{"compound": "Mn2RuZnN", "space_group": "P4/mmm", "method": "r²SCAN", "imaginary part of the interband dielectric function at 0.5 eV": 49, "imaginary part of the interband dielectric function at 0.75 eV": 28, "imaginary part of the interband dielectric function at 1 eV": 19, "imaginary part of the interband dielectric function at 1.25 eV": 15, "imaginary part of the interband dielectric function at 1.5 eV": 18, "imaginary part of the interband dielectric function at 2 eV": 27}
{"compound": "Ba2BiRhO6", "space_group": "Fm-3m", "method": "r²SCAN", "imaginary part of the interband dielectric function at 0.5 eV": 7.4, "imaginary part of the interband dielectric function at 0.75 eV": 1.6, "imaginary part of the interband dielectric function at 1 eV": 0.80, "imaginary part of the interband dielectric function at 1.25 eV": 0.48, "imaginary part of the interband dielectric function at 1.5 eV": 0.84, "imaginary part of the interband dielectric function at 2 eV": 9.2}
{"compound": "ZrNi9Sn2", "space_group": "P4/mmm", "method": "r²SCAN", "imaginary part of the interband dielectric function at 0.5 eV": 39, "imaginary part of the interband dielectric function at 0.75 eV": 57, "imaginary part of the interband dielectric function at 1 eV": 65, "imaginary part of the interband dielectric function at 1.25 eV": 54, "imaginary part of the interband dielectric function at 1.5 eV": 49, "imaginary part of the interband dielectric function at 2 eV": 22}
{"compound": "FrAuGa", "space_group": "Cmce", "method": "r²SCAN", "imaginary part of the interband dielectric function at 3 eV": 4.5, "imaginary part of the interband dielectric function at 5 eV": 3.9}
{"compound": "La5In2Ga", "space_group": "Pbam", "method": "r²SCAN", "imaginary part of the interband dielectric function at 0.5 eV": 66, "imaginary part of the interband dielectric function at 0.75 eV": 45, "imaginary part of the interband dielectric function at 1 eV": 41, "imaginary part of the interband dielectric function at 1.25 eV": 37, "imaginary part of the interband dielectric function at 1.5 eV": 28, "imaginary part of the interband dielectric function at 2 eV": 23}
{"compound": "Sc2MnSnC", "space_group": "P4/mmm", "method": "r²SCAN", "imaginary part of the interband dielectric function at 3 eV": 14, "imaginary part of the interband dielectric function at 5 eV": 7.9}
{"compound": "La2Ir2Ag", "space_group": "Immm", "method": "r²SCAN", "imaginary part of the interband dielectric function at 0.5 eV": 34, "imaginary part of the interband dielectric function at 0.75 eV": 38, "imaginary part of the interband dielectric function at 1 eV": 22, "imaginary part of the interband dielectric function at 1.25 eV": 21, "imaginary part of the interband dielectric function at 1.5 eV": 25, "imaginary part of the interband dielectric function at 2 eV": 14}
{"compound": "Pd6Au5Sn", "space_group": "Immm", "method": "r²SCAN", "imaginary part of the interband dielectric function at 3 eV": 9.2, "imaginary part of the interband dielectric function at 5 eV": 5.5}
{"compound": "Rb2AuCdO", "space_group": "P2_1/m", "method": "r2SCAN+rVV10", "imaginary part of the interband dielectric function at 3 eV": 5.0, "imaginary part of the interband dielectric function at 5 eV": 2.9}
{"compound": "NiSnAs", "space_group": "Pmn2_1", "method": "r²SCAN", "imaginary part of the interband dielectric function at 0.5 eV": 22, "imaginary part of the interband dielectric function at 0.75 eV": 26, "imaginary part of the interband dielectric function at 1 eV": 23, "imaginary part of the interband dielectric function at 1.25 eV": 29, "imaginary part of the interband dielectric function at 1.5 eV": 36, "imaginary part of the interband dielectric function at 2 eV": 32}
{"compound": "Ba3Al2Sn4", "space_group": "C2/m", "method": "r²SCAN", "imaginary part of the interband dielectric function at 0.5 eV": 9.5, "imaginary part of the interband dielectric function at 0.75 eV": 9.6, "imaginary part of the interband dielectric function at 1 eV": 19, "imaginary part of the interband dielectric function at 1.25 eV": 23, "imaginary part of the interband dielectric function at 1.5 eV": 20, "imaginary part of the interband dielectric function at 2 eV": 19}
{"compound": "Ca2Ni4ZnAs3", "space_group": "P-4m2", "method": "r²SCAN", "imaginary part of the interband dielectric function at 3 eV": 5.7, "imaginary part of the interband dielectric function at 5 eV": 6.7}
{"compound": "HfNbSi", "space_group": "Pnma", "method": "r²SCAN", "imaginary part of the interband dielectric function at 0.5 eV": 52, "imaginary part of the interband dielectric function at 0.75 eV": 46, "imaginary part of the interband dielectric function at 1 eV": 35, "imaginary part of the interband dielectric function at 1.25 eV": 32, "imaginary part of the interband dielectric function at 1.5 eV": 25, "imaginary part of the interband dielectric function at 2 eV": 21}
{"compound": "ScRh4CuGa2", "space_group": "P4/mmm", "method": "r²SCAN", "imaginary part of the interband dielectric function at 0.5 eV": 35, "imaginary part of the interband dielectric function at 0.75 eV": 31, "imaginary part of the interband dielectric function at 1 eV": 27, "imaginary part of the interband dielectric function at 1.25 eV": 23, "imaginary part of the interband dielectric function at 1.5 eV": 22, "imaginary part of the interband dielectric function at 2 eV": 20}
{"compound": "Ti4VN4", "space_group": "I4/m", "method": "r²SCAN", "imaginary part of the interband dielectric function at 3 eV": 9.4, "imaginary part of the interband dielectric function at 5 eV": 6.4}
{"compound": "Ta4MnCo", "space_group": "I422", "method": "r²SCAN", "imaginary part of the interband dielectric function at 0.5 eV": 84, "imaginary part of the interband dielectric function at 0.75 eV": 71, "imaginary part of the interband dielectric function at 1 eV": 51, "imaginary part of the interband dielectric function at 1.25 eV": 42, "imaginary part of the interband dielectric function at 1.5 eV": 36, "imaginary part of the interband dielectric function at 2 eV": 27}
{"compound": "LiCd3", "space_group": "P6_3/mmc", "method": "r²SCAN", "imaginary part of the interband dielectric function at 3 eV": 7.3, "imaginary part of the interband dielectric function at 5 eV": 1.7}
{"compound": "Zr5Pb3Ge", "space_group": "P63/mcm", "method": "r²SCAN", "imaginary part of the interband dielectric function at 0.5 eV": 32, "imaginary part of the interband dielectric function at 0.75 eV": 28, "imaginary part of the interband dielectric function at 1 eV": 23, "imaginary part of the interband dielectric function at 1.25 eV": 20, "imaginary part of the interband dielectric function at 1.5 eV": 22, "imaginary part of the interband dielectric function at 2 eV": 21}
{"compound": "SrIn2GeSi", "space_group": "P3m1", "method": "r²SCAN", "imaginary part of the interband dielectric function at 0.5 eV": 4.5, "imaginary part of the interband dielectric function at 0.75 eV": 2.5, "imaginary part of the interband dielectric function at 1 eV": 1.7, "imaginary part of the interband dielectric function at 1.25 eV": 4.3, "imaginary part of the interband dielectric function at 1.5 eV": 12, "imaginary part of the interband dielectric function at 2 eV": 19}
{"compound": "Mg4In4Sn", "space_group": "I4/mmm", "method": "r²SCAN", "imaginary part of the interband dielectric function at 3 eV": 5.8, "imaginary part of the interband dielectric function at 5 eV": 1.0}
{"compound": "Nb2Cr3Ir", "space_group": "P6_3/mmc", "method": "r²SCAN", "imaginary part of the interband dielectric function at 3 eV": 24, "imaginary part of the interband dielectric function at 5 eV": 13}
{"compound": "Ba2Pd4Ge3As", "space_group": "P-4m2", "method": "r²SCAN", "imaginary part of the interband dielectric function at 0.5 eV": 72, "imaginary part of the interband dielectric function at 0.75 eV": 42, "imaginary part of the interband dielectric function at 1 eV": 30, "imaginary part of the interband dielectric function at 1.25 eV": 30, "imaginary part of the interband dielectric function at 1.5 eV": 24, "imaginary part of the interband dielectric function at 2 eV": 11}
{"compound": "Ba6Ag5In", "space_group": "Immm", "method": "r²SCAN", "imaginary part of the interband dielectric function at 0.5 eV": 83, "imaginary part of the interband dielectric function at 0.75 eV": 25, "imaginary part of the interband dielectric function at 1 eV": 11, "imaginary part of the interband dielectric function at 1.25 eV": 11, "imaginary part of the interband dielectric function at 1.5 eV": 8.7, "imaginary part of the interband dielectric function at 2 eV": 5.3}
{"compound": "Ba2Sr2PdAu2", "space_group": "C2/m", "method": "r²SCAN", "imaginary part of the interband dielectric function at 0.5 eV": 41, "imaginary part of the interband dielectric function at 0.75 eV": 32, "imaginary part of the interband dielectric function at 1 eV": 24, "imaginary part of the interband dielectric function at 1.25 eV": 18, "imaginary part of the interband dielectric function at 1.5 eV": 12, "imaginary part of the interband dielectric function at 2 eV": 8.3}
{"compound": "Ti5S4", "space_group": "I4/m", "method": "r²SCAN", "imaginary part of the interband dielectric function at 3 eV": 7.7, "imaginary part of the interband dielectric function at 5 eV": 4.9}
{"compound": "MnRhPtGa", "space_group": "I-4m2", "method": "r²SCAN", "imaginary part of the interband dielectric function at 0.5 eV": 7.5, "imaginary part of the interband dielectric function at 0.75 eV": 16, "imaginary part of the interband dielectric function at 1 eV": 45, "imaginary part of the interband dielectric function at 1.25 eV": 46, "imaginary part of the interband dielectric function at 1.5 eV": 37, "imaginary part of the interband dielectric function at 2 eV": 28}
{"compound": "Mn2Pt6B", "space_group": "Fm-3m", "method": "r²SCAN", "imaginary part of the interband dielectric function at 0.5 eV": 60, "imaginary part of the interband dielectric function at 0.75 eV": 52, "imaginary part of the interband dielectric function at 1 eV": 29, "imaginary part of the interband dielectric function at 1.25 eV": 28, "imaginary part of the interband dielectric function at 1.5 eV": 36, "imaginary part of the interband dielectric function at 2 eV": 31}
{"compound": "CaMg5Rh6", "space_group": "Immm", "method": "r²SCAN", "imaginary part of the interband dielectric function at 3 eV": 7.7, "imaginary part of the interband dielectric function at 5 eV": 5.6}
{"compound": "YScMo2C3", "space_group": "Cm", "method": "r²SCAN", "imaginary part of the interband dielectric function at 0.5 eV": 38, "imaginary part of the interband dielectric function at 0.75 eV": 34, "imaginary part of the interband dielectric function at 1 eV": 25, "imaginary part of the interband dielectric function at 1.25 eV": 24, "imaginary part of the interband dielectric function at 1.5 eV": 20, "imaginary part of the interband dielectric function at 2 eV": 15}
{"compound": "Mn2Ni3Zn", "space_group": "P4/mmm", "method": "r²SCAN", "imaginary part of the interband dielectric function at 3 eV": 12, "imaginary part of the interband dielectric function at 5 eV": 7.3}
{"compound": "La2Ni4GeSi3", "space_group": "P-4m2", "method": "r²SCAN", "imaginary part of the interband dielectric function at 0.5 eV": 64, "imaginary part of the interband dielectric function at 0.75 eV": 37, "imaginary part of the interband dielectric function at 1 eV": 27, "imaginary part of the interband dielectric function at 1.25 eV": 19, "imaginary part of the interband dielectric function at 1.5 eV": 13, "imaginary part of the interband dielectric function at 2 eV": 12}
{"compound": "CaNi2B", "space_group": "P6_222", "method": "r²SCAN", "imaginary part of the interband dielectric function at 3 eV": 9.0, "imaginary part of the interband dielectric function at 5 eV": 5.3}